With TASK, we obtain for a regular Si-Si bond near the interface of SiO2 on Si(001) under 1.5% biaxial tension (1.5 Å into the Si from interface 1, at a site bonded to 1 O + 3 Si) (remark: one site in one model; one charge is only metastable; the same calculation in HSE06 missed its lab check) a thermodynamic transition level ε(+2/0) relative to the Si valence band maximum of -1.31 eV.

With TASK, we obtain for a Si vacancy near the interface of HfO2 on Si(001) (8.5 Å into the Si from interface 1, the upper (001) face of Si against HfO2, at a site bonded to 4 Si) (remark: one site in one model; the defect moves or rebonds away from this site; not converged with the cell's size; the same calculation in HSE06 missed its lab check) a thermodynamic transition level ε(0/-1) relative to the Si valence band maximum of 0.51 eV and a thermodynamic transition level ε(-1/-2) relative to the Si valence band maximum of 0.91 eV.

With HISS, we obtain for an O vacancy near the interface of HfO$_{2}$ on SiO$_{2}$ on Si(110) (0.9 Å into the amorphous HfO2 from interface 2, the first interface of SiO2 with HfO2, at a site bonded to 3 Hf) (remark: one site in one model; a lower structure may be missing; the same calculation in HSE06 missed its lab check) a thermodynamic transition level ε(+2/0) relative to the Si valence band maximum of 0.95 eV.

Calculations on a twofold-coordinated N with a dangling bond (bonded to two Si) near the Si$_{3}$N$_{4}$/Si(001) interface (3.1 Å into the amorphous Si3N4 from interface 1) with TASK (remark: one site in one model; one charge is only metastable; the same calculation in HSE06 missed its lab check) yield a thermodynamic transition level ε(+1/0) relative to the Si valence band maximum of -1.94 eV.

Calculations on an O vacancy with added F near the Si$_{4}$O$_{5}$N$_{2}$/Si(001) interface (0.3 Å into the amorphous Si4O5N2 from interface 1) with DFT (r2SCAN) (remark: one site in one model; its depth differs with its charge; the same calculation in HSE06 missed its lab check) yield a thermodynamic transition level ε(+1/0) relative to the Si valence band maximum of 0.11 eV.